First-principles data

formula	case	theory	remark	result
amorphous In-Ga-Zn oxide (In:Ga:Zn = 1:1:4)	In atom (bonded to 4 O; to 5 O without the defect; 2.14 Å from the defect) at an O vacancy (charge 0; the missing O was bonded to 1 In, 1 Ga and 2 Zn; nearest metals Ga at 1.6 Å, Zn at 1.7 Å, In at 2.1 Å, Zn at 2.6 Å and Ga at 3.3 Å)	DFT-r2SCAN	not checked against measurements; a learned potential made the glass; with the core hole its sign may differ	initial-state In 1s binding-energy shift (relative to its element's mean in the defect-free film) 0.70 eV; initial-state In 1s binding-energy shift (relative to the same atom without the defect) 0.41 eV
gaseous MgBr(NH2)	name: amidobromomagnesium	binary-encounter-Bethe (BEB) theory on G0W0 levels//ωB97X-D3(BJ)	not checked against measurements	electron-impact ionization rate coefficient (Maxwellian electrons, kT = 2 eV) 4.4e-16 m³/s; electron-impact ionization rate coefficient (Maxwellian electrons, kT = 3 eV) 3.3e-15 m³/s; electron-impact ionization rate coefficient (Maxwellian electrons, kT = 5 eV) 1.9e-14 m³/s; electron-impact ionization rate coefficient (Maxwellian electrons, kT = 10 eV) 8.6e-14 m³/s
H3PO4-promoted Si–O bond cleavage by water in the gallium silicate cluster SiF3-OGa(OH)2(H2O) in aqueous solution	3 extra explicit H2O, [etchant] = 1 M, associative pathway	LC-ωPBE-D3(BJ)/SMD//B3LYP-D4	this method missed its lab check; the vibrations don't confirm a saddle; includes the metal's uptake of water; the metal may hold too few waters; forms with a further bridge, which can be much lower, were left out	Gibbs energy of the third transition state relative to the separated reactants (Si-O breaks and H transfer, 25 °C) 17.1 kJ/mol
bare Si(001) slab with the (2×1) reconstruction	band of the symmetric Si-Cl stretch of Cl bonded to Si (mixed with the motion of the slab's own bonds; Si-Si stretch of Si bonded to three Cl and Si; the lower in wavenumber of 2 such; one mode per cell) at the reacting site after the step SiHCl3(g) → SiCl3* + H* (at the two atoms of one dimer (bare Si and bare Si)), supercell cross-section 2.4 nm²	rev-vdW-DF2	the product may have lower forms	mean length of the stretching bonds 2.069 Å
polar o-phase ZrO2 (Pca21, No. 29) with S at an anion-site fraction of 1.56%	fully relaxed Zr32O63S supercell, single-domain, x_1 along the long axis and x_3 along P, with P referenced to fluorite	DFT-HSE06	not checked against measurements	elastic constant C44 86 GPa; elastic constant C55 82 GPa; elastic constant C66 119 GPa
SiHI2 adsorbed on Co/Si-terminated CoSi(100) precovered with 1.9 (EtCp) per nm²	1.56 nm² cell	r²SCAN+rVV10//rev-vdW-DF2	the same calculation in rev-vdW-DF2 missed its lab check on clean surfaces; the slab's lower magnetic state isn't used; the clean surface's cell may differ in width	change in adsorption energy from the clean surface (positive if weaker) 0.54 eV
amorphous GaZnO_x (Ga/Zn = 1/5)	Zn atom (bonded to 4 O; 3.06 Å from the defect) at interstitial H (charge +1; as a hydroxyl; nearest metals Zn at 2.4 Å, Zn at 2.6 Å, Zn at 3.1 Å, Ga at 3.1 Å and Zn at 3.1 Å)	DFT-r2SCAN	not checked against measurements; a learned potential made the glass; without the cell's charged background, about 0.2 eV higher per unit of positive charge; with the core hole its sign may differ	initial-state Zn 1s binding-energy shift (relative to its element's mean in the defect-free film) 0.00 eV; initial-state Zn 1s binding-energy shift (relative to the same atom without the defect) 0.12 eV
amorphous InGaO_x (In/Ga = 3/1)	In atom (bonded to 5 O; 3.77 Å from the defect) at an O vacancy with one H 2.3 Å away (charge -1; as H on metal; the missing O was bonded to 3 In; the metals nearest to the vacant site are In at 1.3 Å, In at 2.0 Å, In at 2.5 Å, In at 3.7 Å and In at 3.8 Å)	DFT-r2SCAN	such values missed their lab check, which had only other elements; a learned potential made the glass; the structure isn't a minimum in HSE06; it may ionize in a larger cell; metals trap two of the electrons, and in HSE06 such forms are almost never as stable as charge +1	quadrupole coupling C_Q of ¹¹⁵In 131 MHz; field-gradient asymmetry η 0.38
clean Mo(110)	Br atom (bonded to 3 Mo of the surface; one of 3 alike) of reacted SiBr4 (split into BrSi (on Mo) and 3 × Br (on Mo)), adsorbate coverage of 0.89 per nm²	PBEsol ΔSCF on r²SCAN+rVV10 geometries	its lab check passed, but had no case like this; other products may be lower	core-level Br 3d5/2 binding energy (from the Fermi level, calibrated to one measured line) 69.71 eV
H-saturated Ge(100)-(2×1) dimer surface, one H per dimer atom	reaction Ge-H* + ZrCl4 → Ge-ZrCl3* + HCl (ligand exchange on a hydrogen-ended surface), periodic surface cell, 1.28 nm²	RPBE//r²SCAN+rVV10	not checked against measurements	adsorption energy before reaction (negative if bound) 0.51 eV; reaction energy (from the separated reactants to the separated products) 1.47 eV; reaction energy (from the separated reactants to the adsorbed products, before desorption) 1.63 eV; desorption energy of the gaseous product -0.15 eV
bilayer of GaSe-type Ga2SSe (Se-Ga-Ga-S from the bottom) on ZrS2 in AbC BccB stacking	stacking notation starts at the bottom, capitals mark anions, common in-plane lattice imposed on the layers	rev-vdW-DF2 with spin-orbit coupling	not checked against measurements	valence band maximum relative to the vacuum above (at 0.21 of the way from Γ to K) -6.246 eV; share of the valence band maximum on layer 1 from the bottom 10 %; share of the valence band maximum on layer 2 from the bottom 90 %; conduction band minimum relative to the vacuum above (at M) -5.657 eV; share of the conduction band minimum on layer 1 from the bottom 99 %; share of the conduction band minimum on layer 2 from the bottom 1 %
alpha-cristobalite SiO2 (101) surface carrying 4.9 × 10¹⁴ single silanols/cm²	band of the symmetric C-H stretch of CH3 bonded to N (6 modes per cell) at the reacting site after the step Zn-O-H* + Hf(NMe2)4 → Zn-O-Hf(NMe2)3* + HNMe2 (earlier: ZnMe2 binds at O-H and loses Me as CH4, then H2O replaces the grafted group's Me with OH, releasing CH4), supercell cross-section 1.6 nm²	DFT-PBEsol	not checked against measurements; the product may have lower forms; rough, from few k-points	infrared intensity (per cell, summed over both in-plane directions) 390 km/mol
the reaction CHCCHCO* → CHCCH* + CO* on Al/Ru-terminated RuAl(110)	-	RPBE//rev-vdW-DF2	not checked against measurements	reaction energy (each species adsorbed separately) -0.50 eV
reaction Rh(hfac)(CO)* → Rh(hfac)* + CO* on Rh(100)	hfac: hexafluoroacetylacetonate	r²SCAN+rVV10//rev-vdW-DF2	this method puts whole depositions too far uphill; a bond is so stretched that an adsorbate may be little more than its pieces	reaction energy (each species adsorbed separately) 0.27 eV
an extra Cd atom in porous organosilicate glass (SiCOH) with two methyl groups to three Si	charge +1, Fermi level at mid-gap, mean over cells' lowest sites	HSE06 on r²SCAN geometries	not checked against measurements; the glass is a bond-switching model	solution energy (against a free Cd atom) 1.07 eV
Ru(PF3)5 adsorbed on CO-precovered Ru(0001) with 5.7 CO per nm²	cell cross-section 1.59 nm^2	rev-vdW-DF2	-	longest Ru-P bond length within the adsorbate 2.27 Å; longest F-P bond length within the adsorbate 1.61 Å